Crystal; Symmetry; Case; Functional; Remark; Result
ZrOs3B2; P6/mmm; -; PBEsol; -; "mean density of states in a window of roughly ±0.4 eV centred on EF 0.608 states/eV per atom; maximum phonon frequency at Γ (simulation cell) 736.6 cm-1"
tetragonal HfZrAg; P4/nmm; neutral vacant Zr site (Va_Zr), supercell of 24 atoms; PBEsol; -; mean density of states in a window of roughly ±0.4 eV centred on EF 0.957 states/eV per atom
Mn3V3Si2; Pn-3m; -; PBEsol; doubtful; "mean density of states in a window of roughly ±0.4 eV centred on EF 1.221 states/eV per atom; DOS spin polarization near EF 17.76 %; maximum atom-resolved spin moment 1.256 μB"
tetragonal VIr6Rh; P4/mmm; -; HISS; -; mean density of states in a window of roughly ±0.4 eV centred on EF 0.627 states/eV per atom
Sr3LaPt8; Cm; neutral La-on-Sr antisite (next to 1 La, 12 Pt and 3 Sr), 36-atom cell; r2SCAN; -; mean density of states in a window of roughly ±0.4 eV centred on EF 0.569 states/eV per atom
tetragonal Ca2Cu3ZnGa4; P-4m2; -; PBEsol; -; mean density of states in a window of roughly ±0.4 eV centred on EF 0.429 states/eV per atom
BaYIn2; P4/mmm; neutral Y-on-In antisite, 32-atom cell; PBEsol; -; mean density of states in a window of roughly ±0.4 eV centred on EF 0.811 states/eV per atom
monoclinic In2Al2N3Sb; Pm; Si incorporated on the N sublattice (Si_N) (site 3 of 6), substituted fraction x = 1/12; r²SCAN+D3(BJ); -; mean density of states in a window of roughly ±0.4 eV centred on EF 0.116 states/eV per atom